Relaxed structures from a DFT study of Bi on Ge's site next to S on Ge's site in Ge (Fd-3m); at the measured lattice

They can include metastable forms, forms that only their symmetry keeps from distorting, and reference structures, such as a clean host or a free molecule. Many lattices were held, and may come from another functional. Learned potentials proposed many of the starting structures, and made any amorphous part.

A supercell with the defect (1 Bi, 62 Ge and 1 S atoms, charge +1), relaxed in r2SCAN:
64
Lattice="-11.3141 0.0001 0 -0.0001 11.3155 0 0 0 -11.3156" pbc="T T T"
Ge -4.964 0.738 -10.618
Ge -7.787 3.518 -10.601
Ge -2.162 3.564 -10.625
Ge -10.606 6.339 -10.585
Ge -4.923 6.394 -10.608
Ge -7.764 9.198 -10.612
Ge -10.494 0.721 -10.501
Ge -2.109 9.104 -10.519
Ge -6.383 2.105 -9.184
Ge -0.757 2.124 -9.224
Ge -9.179 4.94 -9.185
Ge -3.54 4.964 -9.185
Ge -6.355 7.79 -9.204
Ge -3.508 10.667 -9.222
Ge -0.702 7.693 -9.108
Ge -9.137 10.573 -9.122
Ge -2.108 0.709 -7.76
Ge -10.608 3.517 -7.801
Ge -4.97 3.541 -7.801
Ge -7.763 6.367 -7.781
Ge -10.607 9.17 -7.755
Ge -4.923 9.193 -7.808
Ge -7.756 0.7 -7.739
Ge -2.135 6.315 -7.728
Ge -9.193 2.116 -6.379
Ge -3.546 2.14 -6.393
Ge -6.361 4.953 -6.368
Ge -9.18 7.771 -6.354
Ge -3.541 7.772 -6.377
Ge -6.344 10.599 -6.365
Ge -0.695 10.604 -6.357
Ge -0.693 4.935 -6.349
Ge -10.622 0.736 -4.96
Ge -4.989 0.751 -4.989
Ge -7.815 3.56 -4.974
Ge -2.152 3.558 -4.973
Ge -4.969 6.385 -4.956
Ge -2.162 9.211 -4.978
Ge -10.608 6.386 -4.931
Ge -7.787 9.186 -4.933
Ge -6.396 2.154 -3.568
Ge -0.717 2.183 -3.598
Ge -3.545 4.979 -3.553
Ge -3.626 10.612 -3.63
Ge -9.193 4.966 -3.529
Ge -6.383 7.768 -3.519
Ge -0.757 7.809 -3.538
Ge -9.199 10.656 -3.532
Ge -10.623 3.545 -2.152
Ge -4.99 3.575 -2.166
Ge -4.964 9.203 -2.154
Ge -7.751 0.714 -2.127
Ge -7.755 6.325 -2.114
Ge -2.107 6.346 -2.123
Ge -10.493 9.085 -2.137
Bi -1.965 0.494 -1.905
Ge -9.2 2.118 -0.755
Ge -3.509 7.808 -0.765
Ge -3.627 2.218 -0.709
Ge -0.695 4.941 -0.703
Ge -6.344 4.951 -0.698
Ge -9.137 7.708 -0.671
Ge -6.348 10.611 -0.71
S -0.077 10 -0.102

A supercell with the defect (1 Bi, 62 Ge and 1 S atoms, charge +1), relaxed in HSE06:
64
Lattice="-11.3141 0.0001 0 -0.0001 11.3155 0 0 0 -11.3156" pbc="T T T"
Ge -4.965 0.737 -10.618
Ge -7.787 3.523 -10.602
Ge -2.159 3.558 -10.624
Ge -10.611 6.344 -10.591
Ge -4.926 6.389 -10.606
Ge -7.764 9.193 -10.608
Ge -10.494 0.718 -10.506
Ge -2.111 9.113 -10.528
Ge -6.38 2.112 -9.186
Ge -0.757 2.119 -9.221
Ge -9.185 4.943 -9.19
Ge -3.537 4.962 -9.186
Ge -6.356 7.784 -9.198
Ge -3.514 10.666 -9.22
Ge -0.704 7.702 -9.118
Ge -9.134 10.574 -9.125
Ge -2.113 0.708 -7.76
Ge -10.609 3.518 -7.799
Ge -4.967 3.542 -7.796
Ge -7.772 6.365 -7.779
Ge -10.611 9.176 -7.76
Ge -4.926 9.191 -7.804
Ge -7.755 0.705 -7.741
Ge -2.132 6.32 -7.734
Ge -9.193 2.118 -6.378
Ge -3.545 2.138 -6.389
Ge -0.697 4.937 -6.351
Ge -6.363 4.953 -6.368
Ge -9.186 7.776 -6.358
Ge -3.537 7.773 -6.375
Ge -6.346 10.603 -6.366
Ge -0.699 10.605 -6.358
Ge -10.622 0.733 -4.959
Ge -4.985 0.748 -4.985
Ge -7.81 3.555 -4.97
Ge -2.149 3.554 -4.969
Ge -4.966 6.381 -4.956
Ge -2.159 9.21 -4.972
Ge -10.609 6.384 -4.933
Ge -7.787 9.188 -4.938
Ge -6.391 2.15 -3.564
Ge -0.714 2.179 -3.594
Ge -3.544 4.974 -3.552
Ge -3.619 10.613 -3.622
Ge -9.192 4.964 -3.532
Ge -6.379 7.771 -3.526
Ge -0.757 7.806 -3.534
Ge -9.196 10.658 -3.533
Ge -4.987 3.571 -2.163
Ge -4.964 9.203 -2.152
Ge -7.751 0.711 -2.125
Ge -10.622 3.544 -2.149
Ge -7.755 6.328 -2.119
Ge -2.113 6.346 -2.122
Ge -10.493 9.09 -2.133
Bi -1.961 0.493 -1.904
Ge -9.197 2.119 -0.757
Ge -3.514 7.806 -0.764
Ge -3.621 2.21 -0.71
Ge -0.699 4.942 -0.704
Ge -6.346 4.952 -0.702
Ge -9.134 7.71 -0.672
Ge -6.351 10.608 -0.707
S -0.071 9.997 -0.099

A supercell with the defect (1 Bi, 62 Ge and 1 S atoms, charge +1), relaxed in PBEsol:
64
Lattice="-11.3141 0.0001 0 -0.0001 11.3155 0 0 0 -11.3156" pbc="T T T"
Ge -4.965 0.741 -10.616
Ge -7.785 3.527 -10.6
Ge -2.172 3.572 -10.627
Ge -10.611 6.348 -10.586
Ge -4.928 6.401 -10.607
Ge -7.78 9.203 -10.617
Ge -10.508 0.737 -10.505
Ge -2.115 9.125 -10.54
Ge -6.382 2.111 -9.184
Ge -0.768 2.135 -9.224
Ge -9.183 4.947 -9.188
Ge -3.546 4.971 -9.185
Ge -6.369 7.793 -9.208
Ge -3.51 10.675 -9.221
Ge -0.716 7.701 -9.118
Ge -9.145 10.583 -9.127
Ge -2.104 0.708 -7.756
Ge -10.609 3.52 -7.803
Ge -4.965 3.539 -7.797
Ge -7.764 6.364 -7.777
Ge -10.612 9.171 -7.766
Ge -4.928 9.192 -7.816
Ge -7.756 0.705 -7.737
Ge -2.134 6.313 -7.724
Ge -9.197 2.119 -6.38
Ge -3.54 2.136 -6.389
Ge -6.358 4.949 -6.364
Ge -9.183 7.775 -6.362
Ge -3.547 7.773 -6.382
Ge -6.336 10.602 -6.364
Ge -0.689 10.602 -6.356
Ge -0.692 4.929 -6.345
Ge -10.618 0.733 -4.956
Ge -4.984 0.756 -4.98
Ge -2.148 3.545 -4.959
Ge -7.82 3.561 -4.974
Ge -4.964 6.38 -4.953
Ge -2.17 9.214 -4.984
Ge -10.608 6.387 -4.935
Ge -7.784 9.185 -4.942
Ge -6.403 2.153 -3.569
Ge -0.716 2.162 -3.578
Ge -0.768 7.807 -3.551
Ge -3.612 10.617 -3.616
Ge -9.196 4.967 -3.531
Ge -3.538 4.975 -3.549
Ge -6.382 7.768 -3.526
Ge -9.19 10.655 -3.535
Ge -10.619 3.541 -2.15
Ge -4.987 3.566 -2.172
Ge -10.504 9.086 -2.155
Ge -4.965 9.201 -2.158
Ge -7.747 0.708 -2.121
Ge -7.755 6.324 -2.118
Ge -2.104 6.343 -2.12
Bi -1.937 0.454 -1.861
Ge -9.193 2.121 -0.753
Ge -3.511 7.807 -0.773
Ge -3.616 2.207 -0.714
Ge -6.337 4.95 -0.701
Ge -0.69 4.94 -0.702
Ge -9.145 7.713 -0.68
Ge -6.344 10.605 -0.705
S -0.037 9.964 -0.071

A supercell with the defect (1 Bi, 62 Ge and 1 S atoms, charge +1), relaxed in RPBE:
64
Lattice="-11.3141 0.0001 0 -0.0001 11.3155 0 0 0 -11.3156" pbc="T T T"
Ge -4.964 0.748 -10.622
Ge -7.79 3.526 -10.604
Ge -2.174 3.568 -10.633
Ge -10.612 6.352 -10.587
Ge -4.924 6.403 -10.607
Ge -7.777 9.202 -10.616
Ge -10.502 0.737 -10.507
Ge -2.121 9.122 -10.537
Ge -6.386 2.111 -9.186
Ge -0.773 2.131 -9.23
Ge -9.185 4.948 -9.189
Ge -3.544 4.969 -9.186
Ge -6.368 7.792 -9.206
Ge -3.512 10.68 -9.223
Ge -0.722 7.696 -9.112
Ge -9.136 10.585 -9.121
Ge -2.103 0.706 -7.756
Ge -10.611 3.515 -7.809
Ge -4.969 3.541 -7.802
Ge -7.765 6.364 -7.778
Ge -10.613 9.172 -7.769
Ge -4.923 9.193 -7.818
Ge -7.746 0.703 -7.728
Ge -2.133 6.304 -7.715
Ge -9.199 2.117 -6.382
Ge -3.542 2.139 -6.395
Ge -6.359 4.95 -6.365
Ge -9.186 7.776 -6.363
Ge -3.544 7.774 -6.381
Ge -6.328 10.596 -6.357
Ge -0.689 10.601 -6.355
Ge -0.686 4.922 -6.337
Ge -10.625 0.739 -4.955
Ge -4.982 0.763 -4.978
Ge -2.154 3.544 -4.958
Ge -7.826 3.564 -4.978
Ge -4.968 6.385 -4.956
Ge -2.173 9.22 -4.981
Ge -10.61 6.393 -4.931
Ge -7.79 9.189 -4.941
Ge -6.41 2.157 -3.572
Ge -0.734 2.154 -3.57
Ge -3.541 4.981 -3.552
Ge -3.605 10.633 -3.609
Ge -9.198 4.969 -3.53
Ge -6.386 7.771 -3.526
Ge -0.773 7.813 -3.546
Ge -9.194 10.663 -3.536
Ge -10.625 3.54 -2.156
Ge -4.985 3.565 -2.179
Ge -10.5 9.088 -2.155
Ge -4.964 9.207 -2.164
Ge -7.745 0.707 -2.121
Ge -7.746 6.315 -2.116
Ge -2.103 6.342 -2.119
Bi -1.915 0.433 -1.84
Ge -9.197 2.122 -0.761
Ge -3.514 7.81 -0.778
Ge -3.609 2.199 -0.729
Ge -6.329 4.943 -0.695
Ge -0.689 4.939 -0.7
Ge -9.136 7.707 -0.682
Ge -6.342 10.605 -0.704
S -0.03 9.954 -0.059
